DFT results

| formula | symmetry | case | method | remark | result |
|---|---|---|---|---|---|
| Ca3GeO | Imma | +2% uniaxial strain along [100], other dimensions held | r²SCAN+D3(BJ)-ATM | - | E(ε) − E(0) 3.465 meV/atom; uniaxial normal stress (compression negative) 2.647 GPa |
| Ca3Ag2Ga | P4/mmm | -2% biaxial strain in the (100) plane | HSE06 | doubtful | E(ε) − E(0) 4.830 meV/atom |
| GeSbTe3 | R3m | +4.5% biaxial strain in the (0001) plane | rev-vdW-DF2 | doubtful | E(ε) − E(0) 13.13 meV/atom |
| TiBr$_2$I$_2$ | No. 65 | applied [001]–[100] shear of +5.4% | rev-vdW-DF2 | - | E(ε) − E(0) 1.914 meV/atom; stress in shear 0.352 GPa |
| CuAg$_7$ | No. 166 | -3% biaxial (0001) strain at constant perpendicular cell length | MEAM (force field) | - | E(ε) − E(0) 26.83 meV/atom; average of the two in-plane principal stresses (tension taken as positive) -9.630 GPa |
| Au$_4$CoRu$_4$ | No. 139 | biaxial ε$_∥$ = -1.2%, (100) plane | HISS | doubtful | E(ε) − E(0) 2.915 meV/atom; average of the two in-plane principal stresses (tension taken as positive) -2.611 GPa |
| Bi$_8$Te$_3$ | No. 166 | biaxial ε$_∥$ = -0.5%, (0001) plane | GFN1-xTB (tight binding) | - | E(ε) − E(0) 0.346 meV/atom; average of the two in-plane principal stresses (tension taken as positive) -0.329 GPa |
| Cd$_4$Hg$_2$S$_3$Se$_3$ | No. 156 | +1.6% biaxial (0001) strain at constant perpendicular cell length | PBEsol | - | E(ε) − E(0) 4.698 meV/atom; average of the two in-plane principal stresses (tension taken as positive) 1.895 GPa |
| NbCo2NiSi5 | P3m1 | +1.5% uniaxial strain along [1-100], other dimensions held | PET-MAD-S 1.6 (machine-learned potential) | - | E(ε) − E(0) 2.725 meV/atom; uniaxial normal stress (compression negative) 4.202 GPa |
| ZrHfO$_4$ | No. 88 | biaxial ε$_∥$ = -0.5%, (001) plane | MACE-MPA-0 (machine-learned potential) | - | E(ε) − E(0) 0.979 meV/atom; average of the two in-plane principal stresses (tension taken as positive) -2.739 GPa |
| SrCaZnP2 | Cmc21 | -3% biaxial strain in the (001) plane, other dimensions held | PET-OMat-S+D3(BJ) (machine-learned potential) | - | E(ε) − E(0) 21.45 meV/atom; average of the two in-plane principal stresses (tension taken as positive) -5.450 GPa |
| PtSnTiS$_6$ | No. 146 | biaxial ε$_∥$ = +2%, (0001) plane | PET-OMAD-S+D3(BJ) (machine-learned potential) | doubtful: it relaxed to a cell whose proportions differ from the given one's by over 8% | E(ε) − E(0) 5.811 meV/atom; average of the two in-plane principal stresses (tension taken as positive) 2.494 GPa |
| GaAlBi2 | Pmm2 | +1.5% biaxial strain in the (001) plane | BEEF-vdW | doubtful | E(ε) − E(0) 2.445 meV/atom |
| Zn$_3$Hg$_2$Te$_5$ | No. 119 | biaxial ε$_∥$ = +3%, (001) plane | PBEsol | - | E(ε) − E(0) 8.084 meV/atom; average of the two in-plane principal stresses (tension taken as positive) 1.410 GPa |
| trigonal Ge$_2$Bi$_2$Te$_5$ | - | biaxial ε$_∥$ = -2.4%, (0001) plane | LDA | - | E(ε) − E(0) 9.400 meV/atom; average of the two in-plane principal stresses (tension taken as positive) -2.183 GPa |
| Sn$_2$Ge$_2$Si$_3$ | No. 160 | biaxial ε$_∥$ = +1.6%, (0001) plane | SCAN | - | E(ε) − E(0) 6.062 meV/atom; average of the two in-plane principal stresses (tension taken as positive) 2.432 GPa |